Calculated properties

At the PBEsol on HSE06 geometries level, interstitial Y in silicon-I (charge +1, spin 1, about C3v symmetry, nucleus: Si with 4 Si at 2.34 to 2.54 Å and 1 Y at 2.82 Å, 2.82 Å from the atom with the most spin, mean of 3 alike) (remark: the ground state is unsure; the isotropic part lacks core polarization) shows an isotropic HFCC of ²⁹Si of 1.30 MHz and a ²⁹Si anisotropic hyperfine parameter b (with A∥ = a + 2b) of -1.48 MHz.

According to transition-state theory on r2SCAN-D4//PBE0-D3(BJ) with Lindemann falloff, the gas-phase reaction Al(MeCp)Cl2 → AlHCl2 + cyclo[C(CH2)CHCHCHCH] (remark: the same calculation in ωB97M-V missed its lab check on main-group rates; the saddle lies below the separated products; a bond opens before this saddle, over an unknown barrier) has a log k upper limit (base 10, k in s⁻¹) at 300 °C and 100 Pa N2 of -4.7.

According to rev-vdW-DF2//r2SCAN+rVV10, HfCl4 adsorbed on a full inhibitor layer of hexafluoroacetylacetone (enol) (bound by Hhfac + NH2* → C5HO2F6* + NH3; 1.7 per nm²), less one molecule per cell, on a-Si3N4 surface bearing 4.3 NH2 groups and 4.3 NH groups per nm² (lateral cell area: 1.16 nm²) (remark: not checked against measurements; one patch of a glass that a learned potential made; the slab has a lower form) has a molecular ΔE_ads (negative for binding) of -1.54 eV.

According to rev-vdW-DF2 with spin-orbit coupling, parallel-stacked bilayer MoSi2N4 (AbBcBbA BcCaCcB) (stacking listed bottom to top, anions in uppercase, symmetric dual-gate doping, electronic temperature 300 K, fixed atomic positions, step = top minus bottom vacuum potential, both extrapolated to the midplane between the outermost atoms) (remark: the same calculation in r2SCAN+rVV10 missed its lab check) has an electrostatic potential step at ne = 3×10¹³ cm⁻² of 18.9 mV.

According to DD-PBE0 + transition-state theory with r2SCAN prefactors, V_O in a-InGaZnO4 (number of atoms: 168, sample index: 1) (remark: a learned potential made the glass; not checked against measurements; the highest saddle's energy is only estimated) has a lg(D / cm² s⁻¹) at 100 °C, Fermi level at EC, with trapping at charge 0 of -30.0, a lg(D / cm² s⁻¹) at 200 °C, Fermi level at EC, with trapping at charge 0 of -23.8, a lg(D / cm² s⁻¹) at 300 °C, Fermi level at EC, with trapping at charge 0 of -19.8 and a lg(D / cm² s⁻¹) at 400 °C, Fermi level at EC, with trapping at charge 0 of -16.9.

According to DD-PBE0 on r2SCAN geometries, beryllium interstitial in amorphous SiO2 (averaged over the lowest-energy site in each cell) (remark: not checked against measurements; a learned potential made the glass) has a charge-state transition level (0/+2) referenced to the VBM of 5.56 eV.

At the HSE06 on r2SCAN+rVV10 geometries level, monoclinic P21/c Hf0.5Zr0.5O2 with 12.5% cation-site Y doping and 3.12% of O sites vacant for charge compensation (epitaxial constraint: polar phase (111), biaxial strain +2%, orientation of lowest energy for this phase, 1 SQS, Hf14Zr14Y4O62) (remark: not checked against measurements) shows a calculated electronic band gap (counting any defect levels) of 5.17 eV.

According to r²SCAN, the Σ11 (113)[1-10] symmetric tilt grain boundary in fcc Cu (pulled along its normal at 0 K with the lateral lattice held, 22-site bicrystal 2.5 Å across at its narrowest with boundaries 12 Å apart) (remark: not checked against measurements; too small to tell from the scatter between runs) has a change in the ideal tensile strength from the perfect crystal's (that being pulled the same way in its smallest cell) of -3.2 %.

At the GGA-PBEsol level, monoclinic (P21/c) Hf0.5Zr0.5O2 with Al on 6.25% of the cation sites and compensating vacancies on 1.56% of the O sites (clamped to the polar phase's (001) plane at +2% biaxial strain, in its own lowest orientation, one quasi-random Hf15Zr15Al2O63 cell) (remark: not checked against measurements) shows a shortest pseudocubic lattice parameter of 5.115 Å, a second-longest pseudocubic lattice parameter of 5.117 Å and a longest pseudocubic lattice parameter of 5.335 Å.

According to PBE0-D3(BJ), the gas-phase reaction Y(SiMe3)3 → Y(SiMe3)2 + SiMe3 has a d(Y-Si) to the leaving ligand in the reactant of 2.884 Å, a total Wiberg-Mayer bond order to the leaving ligand of 0.83, a relaxed bond stiffness (inverse compliance) of the bond being cleaved of 83 N/m, a Q_Bader(L), L = leaving ligand, reactant geometry of -0.54 e and an unrelaxed electronic dissociation energy of 222 kJ/mol.

According to PBE0-D3(BJ)//ωB97X-D3(BJ), the gas-phase dissociative ionization e⁻ + RuMe3 → RuMe2 + CH3⁺ + 2 e⁻ (remark: not checked against measurements) has a thermochemical onset at 0 K of 12.40 eV.

At the r2SCAN on HSE06 geometries level, Cu at the Zn position in zincite (zinc(II) oxide) (charge 0, spin 1/2, about Cs symmetry, nucleus: Zn with 4 O at 1.96 to 1.99 Å, 3.17 Å from the atom with the most spin) (remark: its structure isn't quite that of the measured centre; the isotropic part lacks core polarization) shows an isotropic hyperfine coupling constant of ⁶⁷Zn of -2.60 MHz and an axial hyperfine parameter b(⁶⁷Zn) (where A∥ = a + 2b) of -0.51 MHz.

According to r²SCAN, an O2 molecule at an interstitial site in amorphous InGaZnO with an In:Ga:Zn ratio of 1:4:1 (charge -2, as a peroxide ion, with O bonded to Ga at 2.07 Å, In at 2.26 Å, and O bonded to Zn at 2.04 Å, Ga at 2.04 Å) (remark: a learned potential made the glass) has a bond distance R_O–O of 1.490 Å, a highest harmonic vibrational frequency of the defect atoms (host fixed) of 849 1/cm and an average net Bader charge on that O of -0.71 e.

According to optB88-vdW//rev-vdW-DF2, the reaction RuCp2* → Ru(cyclo[CCHCHCHCH])(Cp)* + H* on Al-terminated RuAl(100) precovered with 22.3 Ru per nm² (simulation cell of 1.61 nm² in the surface plane) (remark: the same calculation in rev-vdW-DF2 missed its lab check on clean surfaces' barriers; the barrier may be far too high, as the path may not begin at the reactant's lowest pose; the program warned about an electronic state; the search may have missed a lower arrangement of the layer; it binds differently on the clean surface) has a transition-state energy relative to that on the clean surface, both referenced to the gas phase of -4.59 eV.

At the HSE06 on r2SCAN geometries level, a Ga atom (bonded to 4 O; 2.34 Å from the defect) at interstitial H (charge -1; as a hydroxyl; nearest metals Ga at 2.3 Å, In at 2.7 Å, Ga at 2.9 Å, In at 2.9 Å and Ga at 2.9 Å) in a-InGaZnO (In:Ga:Zn = 2:2:1) (remark: such values missed their lab check; a learned potential made the glass; metals trap two of the electrons, and in HSE06 such forms are almost never as stable as charge +1) shows a C_Q (e²qQ/h) of ⁷¹Ga of 15.8 MHz.

At the DD-PBE0 + transition-state theory with r2SCAN prefactors level, an O vacancy in amorphous Ga-Zn oxide (Ga:Zn = 2:1) (mean over samples) (remark: a learned potential made the glass; not checked against measurements) shows an effective activation energy of defect diffusion, charge state +2, 100 to 400 °C of 1.64 eV.